{"formula": "orthorhombic RbFeF₄", "sg": "Pmmn, No. 59", "xc": "HSE06", "theoretical E_g [eV]": 4.9}
{"formula": "cubic Nb₆PdAu", "sg": "Pm-3, No. 200", "xc": "r2SCAN", "theoretical E_g [eV]": 0.0}
{"formula": "monoclinic HgSnS", "sg": "P2₁/m, No. 11", "xc": "HSE06", "theoretical E_g [eV]": 0.0}
{"formula": "rhombohedral ordered Cs₀.₅K₀.₅NiCl₄", "sg": "R-3, No. 148", "xc": "HSE06", "theoretical E_g [eV]": 2.7}
{"formula": "tetragonal NbPdAl", "sg": "I4mm, No. 107", "xc": "r2SCAN", "theoretical E_g [eV]": 0.0}
{"formula": "monoclinic ordered Hf₀.₂₅Zr₀.₂₅Ti₀.₅N", "sg": "P2/m, No. 10", "xc": "r2SCAN", "theoretical E_g [eV]": 0.0}
{"formula": "monoclinic K₃NpV₂S₆", "sg": "C2/m, No. 12", "xc": "HSE06", "theoretical E_g [eV]": 0.4}
{"formula": "CaMnPa2O8", "sg": "Cmmm", "xc": "HSE06", "theoretical E_g [eV]": 2.9}
{"formula": "rhombohedral Rb₂BaZn₃F₁₂", "sg": "R-3m, No. 166", "xc": "HSE06", "theoretical E_g [eV]": 0.0}
{"formula": "michenerite (BiPdTe)", "experiment": "band gap 0 eV (cobaltite type, a metal, no gap)", "xc": "HSE06", "theoretical E_g [eV]": 0.0}
{"formula": "triclinic Hg₂CdO₂(SeO₄)", "sg": "P-1, No. 2", "xc": "HSE06", "theoretical E_g [eV]": 2.7}
{"formula": "orthorhombic CoP", "sg": "Cmc2₁, No. 36", "xc": "HSE06", "theoretical E_g [eV]": 0.5}
{"formula": "monoclinic NaAgNpS₃", "sg": "P2₁/m, No. 11", "xc": "HSE06", "theoretical E_g [eV]": 1.9}
{"formula": "monoclinic PbTe", "sg": "Cm, No. 8", "experiment": "PbTe (cubic, Fm-3m): band gap 0.31 eV (298 K)", "xc": "r²SCAN+rVV10", "theoretical E_g [eV]": 0.8}
{"formula": "hydromagnesite (Mg₅(CO₃)₄(OH)₂·4H₂O)", "xc": "HSE06", "theoretical E_g [eV]": 6.5}
{"formula": "monoclinic C₁₆H₁₂MnN₈", "sg": "C2/c, No. 15", "xc": "HSE06", "theoretical E_g [eV]": 3.8}